| crystal | symmetry | system | method | result |
|---|---|---|---|---|
| Al₂AsGaSb₂ | Imm2, No. 44 | (010) facet, 19.1 Å film | r²SCAN | mean nearest-neighbour (NN) spacing 2.532 Å; film thickness measured between the outermost atomic centers 17.49 Å; shortest interatomic contact 2.431 Å |
| AlAs₂Ga₁₀InP₁₀ | P1, No. 1 | neutral P interstitial (Pᵢ), 24-atom cell | r2SCAN+D3(BJ)-ATM | calculated maximum bandgap in the neighbourhood of the Fermi energy 0.559 eV; calculated E_LUMO − E_HOMO 0.000 eV |
| Fe2P-type GePt₂ | P-62m, No. 189 | - | PBE | E_f -0.3 eV per atom |
| AlCl₃ (aluminum chloride) | C2/m, No. 12 | free-standing 2D crystal, 2 layers | vdW-DF-cx | electron affinity 2.6 eV |